Formula & Space group & Case & Theory & Remark & Highest Γ-point phonon frequency [cm-1] \\
\hline
Mo5W4 & P-3m1 & - & PET-OMat-S (machine-learned potential) & without LO-TO splitting & 240 \\
Sr4CaZn & P4/mmm & - & PET-OMAD-S (machine-learned potential) & without LO-TO splitting & 129 \\
PtHg4Cu3 & Pmmm & - & PBEsol & without LO-TO splitting & 159 \\
Sn3SeTe2 & P-3m1 & -0.5% uniaxial strain along [0001] & r2SCAN & without LO-TO splitting & 142 \\
CsKNb2O6 & Amm2 & - & SevenNet-l3i5 (machine-learned potential) & without LO-TO splitting & 743 \\
CuGaSi2O6 & R3 & - & SevenNet-l3i5 (machine-learned potential) & without LO-TO splitting & 758 \\
La2Mn2O5 & Pbam & - & MACE-MPA-0 (machine-learned potential) & doubtful: it relaxed to a cell whose proportions differ from the given one's by over 8%; without LO-TO splitting & 469 \\
BaPbSeTe & R3m & - & PET-MAD-S 1.6 (machine-learned potential) & without LO-TO splitting & 123 \\
RbAsCl4 & C2 & - & PBEsol & without LO-TO splitting & 361 \\
Ga7NP6 & I-4m2 & - & PET-MAD-S 1.6+D3(BJ) (machine-learned potential) & without LO-TO splitting & 506 \\
MnCoLi2 & P4/mmm & - & rVV10 & without LO-TO splitting & 489 \\
Ca2FeBiO6 & C2/m & - & PET-OMat-S (machine-learned potential) & not the ground state; without LO-TO splitting & 611 \\
Mn5CoPd3Pt & P4mm & - & MACE-MPA-0 (machine-learned potential) & without LO-TO splitting & 253 \\
CoPtNiSi3 & Pmm2 & - & PBEsol & without LO-TO splitting & 399 \\
ZrS2 & - & 2D sheet & CHGNet 0.3.0 (machine-learned potential) & without LO-TO splitting & 301 \\
CdHg3S2Te2 & R3m & - & MACE-MPA-0 (machine-learned potential) & without LO-TO splitting & 246 \\